Simulation summary

Q: What does HSE06 (partly with r2SCAN force constants) + T-matrix give for the Mn_Si defect in zinc-blende Ge0.5Si0.5 (ordered configuration, charge state 0, spin S = 3/2) (remark: not checked against measurements; leaves out scattering by the defect's spin or reorientation; rough, as its electronic state depends on the k-points; the real, disordered material conducts heat much less well)?
A: The lowest resonant phonon-scattering frequency (sharp or broad, from the scattering phase shifts) is 1.9 THz.

Q: What does HSE06 give for H interstitial in amorphous In-Sn-Zn-O (In:Sn:Zn = 4:1:1) (remark: a learned potential made the glass; not checked against measurements; the RPA puts such levels lower in energy; some of its traps are shallow in r2SCAN, and may ionise in a larger cell)?
A: The standard deviation over sites of the transition level (+1/-1) is 0.25 eV and the standard deviation over sites of the transition level (+1/-1, after any downhill hop at each charge) is 0.26 eV.

Task: estimate the r2SCAN with HSE06 band edges result for the Zn_Al defect in normal spinel MgAl2O4 (chemical potentials referenced to the elemental phases) (remark: not checked against measurements).
Answer: formation energy with Fermi level in mid gap 4.74 eV and most stable charge with Fermi level in mid gap -1 e

Task: estimate the r²SCAN result for an O atom (bonded to 1 In and 3 Zn; 2.67 Å from the defect) at an O vacancy holding two H (charge +2; as one H on metal and a hydroxyl; the missing O was bonded to 1 In and 3 Zn; nearest metals Zn at 1.9 Å, Zn at 2.0 Å, In at 2.2 Å, Zn at 2.2 Å and Zn at 2.8 Å) in amorphous In-Zn mixed oxide with a molar In-to-Zn ratio of 1:2 (remark: such values missed their lab check; a learned potential made the glass).
Answer: quadrupole coupling C_Q of ¹⁷O 2.29 MHz and field-gradient asymmetry η 0.48

Task: estimate the r²SCAN result for W substituting for Si at the coincidence interface of tetragonal WSi2(110) with Ta-terminated WC-type TaN(0001) (most strongly compressed Si site, area per antisite 0.71 nm², surface cells matched 4:9, θ = 0.2°, ε(TaN) = 3.1% and 2.3%) (remark: not checked against measurements; an idealized interface, with no sites tried inside the TaN).
Answer: segregation energy from a substitutional site in bulk WSi2 (negative if bound) -0.27 eV

Q: What does r²SCAN give for near-interfacial V_Al defect containing 2 added H atoms, a-Al2O3 on a-InGaZnO4 (d_int = 1.8 Å (in a-Al2O3, from interface #1)) (remark: one site in one model; includes a wider rearrangement of the stack; not checked against measurements)?
A: The passivation reaction energy (negative if exothermic) exchanging atoms with H2 molecules (Fermi level at mid-gap of amorphous InGaZnO4) is -4.95 eV.

Q: What does PBE0-D3(BJ) on r2SCAN+rVV10 geometries give for the reaction B-N + HBr → B-Br + H-N of one molecule with one B-N bond in amorphous sp²-bonded BN (at one 1.45 Å bond picked for a low transition state, with the attacked B bonded to 3 N, and the leaving N to 3 B at angles of 112° and 115° to the bond) (remark: the same calculation in r2SCAN+rVV10 missed its lab check on reaction energies; the glass is a bond-switching model; the molecule splits at another bond first; the attacked bond doesn't fully break)?
A: The reaction energy (from the free gas and the empty glass, negative if favourable) is -0.99 eV.

Task: estimate the HSE06 result for the Ag_Al defect in AlN (charge 0, spin 1, about C1 symmetry, nucleus: Al with 4 N at 1.88 to 1.90 Å, 4.6 Å from the atom with the most spin) (remark: the isotropic part lacks core polarization).
Answer: isotropic ²⁷Al hyperfine coupling a -8.28 MHz and axial ²⁷Al hyperfine coupling b (A∥ = a + 2b) 0.35 MHz

Task: estimate the RPBE//rev-vdW-DF2 result for HF adsorbed on Si-terminated IrSi(011) (axes b < a < c) precovered with 10.2 F per nm² (1.57 nm² cell) (remark: the same calculation in rev-vdW-DF2 missed its lab check on clean surfaces; the surface itself rearranges; the layer rearranges into a lower form than its reference; an adsorbed state may be short-lived; the layer has a lower arrangement that the search missed; the search may have missed a lower arrangement of the layer; may include a further rebuilding of the surface).
Answer: adsorption energy (negative if bound) 0.09 eV and change in adsorption energy from the clean surface (positive if weaker) 0.22 eV

Q: What does HSE06 give for the oxygen interstitial (O_i) in the vicinity of the SiO2–4H-SiC(11-20) interface (depth 0.6 Å in amorphous SiO2 measured from interface 1, bonds to 2 Si in the +2 charge state and to 2 Si in the -2 state, Fermi energy at the VBM of 4H-SiC, referenced to molecular O2) (remark: one site in one model; the defect moves or rebonds away from this site; not checked against measurements)?
A: The formation energy (charge +2) is -3.56 eV, the formation energy (charge +1) is -2.34 eV and the formation energy (charge 0) is -1.51 eV.

Q: What does transition-state theory with Eckart tunneling on CCSD(T)//ωB97X-D3(BJ) give for the gas-phase conversion of Ga(CH3)3 to Ga(CH3S)(CH3)2 via protonolysis by CH3SH with release of CH4 (remark: the same calculation in ωB97M-V missed its lab check on rates; its basis overbinds saddles with such heavy atoms, so the barrier is probably too low)?
A: The log10 of the rate constant in cm³ molecule⁻¹ s⁻¹ (100 °C, high-pressure limit) is -20.3, the log10 of the rate constant in cm³ molecule⁻¹ s⁻¹ (200 °C, high-pressure limit) is -19.1, the log10 of the rate constant in cm³ molecule⁻¹ s⁻¹ (300 °C, high-pressure limit) is -18.2 and the log10 of the rate constant in cm³ molecule⁻¹ s⁻¹ (400 °C, high-pressure limit) is -17.5.

Task: estimate the rev-vdW-DF2 result for the reaction Ni(EtCp)2* → Ni(cyclo[C(CHCH3)CHCHCHCH])(EtCp)* + H* on Ni/Si-terminated NiSi(111) precovered with 3.9 I per nm² (lateral cell area: 1.54 nm²) (remark: this method missed its lab check on clean surfaces' barriers; the layer rearranges into a higher form than its reference, and a lower one may exist).
Answer: activation barrier from the adsorbed reactant 0.96 eV and energy of the transition state less that on the clean surface, both relative to the gas 0.38 eV

Task: estimate the DD-PBE0 result for H interstitial in amorphous In-Al-Zn-O (In:Al:Zn = 3:1:2) (remark: a learned potential made the glass; the activation energy is too high, to judge by measurements on In-Ga-Zn oxides).
Answer: standard deviation over samples of the long-range migration barrier from the deepest site (charge +1) 0.16 eV

Task: estimate the HSE06 result for the V_In–Mg_In center in bixbyite In2O3 in Ia-3 (most stable geometry for each charge state) (remark: the supercell may bias an open shell's anisotropy; not checked against measurements).
Answer: change in formation energy at a hydrostatic volume change of -1.5% (charge -1, Fermi level at the valence band top) -36 meV, change in formation energy at a hydrostatic volume change of +1.5% (charge -1, Fermi level at the valence band top) 10 meV, change in formation energy at -2% biaxial strain in the (001) plane in the most favourable orientation (charge -1, Fermi level at the valence band top) -214 meV, change in formation energy at +2% biaxial strain in the (001) plane in the most favourable orientation (charge -1, Fermi level at the valence band top) -162 meV, change in formation energy at -1% strain under uniaxial stress along [110] in the most favourable orientation (charge -1, Fermi level at the valence band top) -91 meV and change in formation energy at +1% strain under uniaxial stress along [110] in the most favourable orientation (charge -1, Fermi level at the valence band top) -49 meV

Q: What does HSE06 on r2SCAN geometries give for an O atom (neighbours Ga at 1.84 Å (which has 4 O), Ga at 1.85 Å (4 O), In at 2.25 Å (6 O); 2.57 Å from the defect) at interstitial H (charge -1; as H on metal; nearest metals Ga at 1.5 Å, Ga at 2.4 Å, Ga at 2.8 Å, Ga at 3.1 Å and Ga at 3.3 Å) in amorphous indium gallium zinc oxide with an atomic ratio of In:Ga:Zn = 2:3:1 (remark: such values missed their lab check; a learned potential made the glass; usually not the lowest form at this charge; includes a lasting rearrangement of the glass)?
A: The quadrupole coupling C_Q of ¹⁷O is 4.76 MHz and the field-gradient asymmetry η is 0.56.

Q: What does HISS give for an As dangling bond (backed by one Al, one Ga and one In) near the interface of Al2O3 on As-terminated In0.5Ga0.5As(001) (1.1 Å into the In0.5Ga0.5As from interface 1, the upper As-terminated (001) face of In0.5Ga0.5As against Al2O3, total charge 0, reaction: As-H + H′2 → As-H′ + HH′) (remark: one path at one site in one model; an end point may not be fully relaxed; more than one step, with one saddle converged; not checked against measurements)?
A: The energy of the transition state relative to the neutral passivated site alone and H2 in the gas is 1.55 eV.

Q: What does HSE06 give for the Ir_Zn defect in ordered Mg0.125Zn0.875Se in F-43m (atomically ordered alloy, substitution at the 4b Wyckoff site, 4 neighbouring Se atoms, average site–Se distance 2.47 Å)?
A: The lowest stable charge is -1 e.

Q: What does PBEsol on HSE06 geometries give for the In_Si–Au_Si center in Si (charge 0, spin 1, about C3v symmetry, nucleus: Si with 3 Si at 2.33 to 2.35 Å and 1 In at 2.54 Å, 4.26 Å from the atom with the most spin, mean of 3 alike) (remark: the ground state is unsure; the isotropic part lacks core polarization)?
A: The isotropic ²⁹Si hyperfine coupling a is -5.22 MHz and the axial ²⁹Si hyperfine coupling b (A∥ = a + 2b) is -2.98 MHz.

Q: What does r2SCAN on HSE06 geometries give for the Sc_Hf–F_O center in ordered Hf0.5Zr0.5O2 in Pc (polar orthorhombic phase, Hf and Zr in alternate (001) planes, charge -1, spin 1/2, on the O site with 2 Hf and 1 Zr at a mean 2.11 Å, about C1 symmetry, nucleus: Zr with 7 O at 2.06 to 2.26 Å, 3.52 Å from the atom with the most spin) (remark: hardly checked against measurements for such a metal; much of the isotropic part may be the PAW potential's error; the isotropic part is numerically unsure by about 3 MHz; the orbital term is left out, and may be large; the isotropic part lacks core polarization; in a test radical the isotropic part was over 25% off the all-electron value)?
A: The isotropic ⁹¹Zr hyperfine coupling a is -10.8 MHz.

Task: estimate the r2SCAN+rVV10 result for a vacancy on a W site near the interface of amorphous HfO2 on monolayer WS2 (z = 3.1 Å into the ML WS2 from interface 2, site with 6 S nearest neighbours) (remark: one site in one model; shallow levels aren't counted; includes a wider rearrangement of the stack; the carrier is trapped on other atoms nearby).
Answer: stable charge with the Fermi level at the VBM of monolayer WS2 3 e and stable charge with the Fermi level at the CBM of monolayer WS2 -3 e

Task: estimate the r2SCAN+rVV10 result for the ligand transfer F* + AlCl(CH3)2 → Cl* + AlF(CH3)2, which hands Cl to a top Zr atom (originally bonded to 5 F and 3 O; already with 1 Cl in place of as many F) on fluorinated m-ZrO2(-111) with 18.0 F/nm² (A = 1.33 nm² per surface cell) (remark: not checked against measurements; the ligand ends on another atom; the starting surface has a lower form; the surface is metastable, as it has a lower form).
Answer: reaction energy (from the separated reactants to the separated products) 0.10 eV and desorption energy of the gaseous product 1.05 eV

Task: estimate the rev-vdW-DF2 result for the CHC–H bond-breaking step C2H2* → CHC* + H* on Al-terminated D023-ZrAl3(110) (remark: this method missed its lab check).
Answer: activation barrier from the adsorbed reactant 1.63 eV and energy of the transition state relative to the gas-phase reactant -0.90 eV

Q: What does harmonic transition-state theory on r2SCAN+rVV10//rev-vdW-DF2 give for the reaction cyclo[C(CH2CH3)CH2CH2CHCH]* → EtCpH* + H* on Al/Ru-terminated RuAl(110) (EtCpH: 1-ethylcyclopentadiene) (remark: the same calculation in rev-vdW-DF2 missed its lab check on barriers; the slab's lower magnetic state isn't used)?
A: The log10 of the forward rate constant in s⁻¹ (200 °C) is 11.7, the log10 of the forward rate constant in s⁻¹ (300 °C) is 11.9, the log10 of the forward rate constant in s⁻¹ (400 °C) is 12.1 and the log10 of the backward rate constant in s⁻¹ (300 °C, per site at unit coverages) is 7.1.

Task: estimate the r2SCAN ΔSCF on r2SCAN+rVV10 geometries result for a Cl atom (bonded to Ti, and to Ga of the surface; one of 4 alike) of intact adsorbed TiCl4 on clean GaN(10-10) (at a coverage of 1.01/nm²) (remark: not checked against measurements; partly dissociated, with a bond stretched by over 18%).
Answer: core-level Cl 2p3/2 binding-energy shift (relative to Cl bonded to Ti in gaseous TiCl4) -2.19 eV, initial-state part of the Cl 2p3/2 shift (relative to Cl bonded to Ti in gaseous TiCl4) -0.69 eV and final-state (screening) part of the Cl 2p3/2 shift (relative to Cl bonded to Ti in gaseous TiCl4) -1.50 eV